DFT results

Zr5InBi3 (#193) / r2SCAN meta-GGA / calculated band gap Eg: 0.00 eV
HgCd2Te3 (#9) / HSE06 hybrid DFT / calculated lowest direct bandgap: 0.95 eV / bandgap calculated with spin–orbit coupling (SOC): 0.65 eV
LiAu3Ga (P213) / r2SCAN meta-GGA / net magnetic moment μ: 0.00 μB per atom
Na2CdF4 (Pbam) / r2SCAN+rVV10 / bulk modulus B0: 55 GPa